First-principles data

DFT-PBEsol gives the (100) surface of antiperovskite Cr3GaN (Pm-3m) (no spin) a γ_surf of 2.33 J/m2.
derived from HSE06, and from the study of self-trapping (r2SCAN, with the carrier's self-interaction removed), with any spin-orbit correction predicts that MgGeTeO6 (P312, #149) has a calculated Eg (incl. any SOC shift) − small electron polaron level depth of 3.17 eV.
band alignment in G0W0 (on r2SCAN's bands) gives the cubic zirconium tungstate(210) surface (P2_13, #198) (remark: a learned potential puts a cut that couldn't be used 0.22 J/m² lower) an IP (G0W0) of 9.81 eV and a depth of the G0W0 conduction band minimum below the vacuum level at the most stable surface of 3.80 eV.
PBE0 with 20% exact exchange predicts that Mg3MoN4 (Pmn21) (share: 20) has an energy gap Eg from PBE0 with a mixing parameter of 20% of 4.63 eV.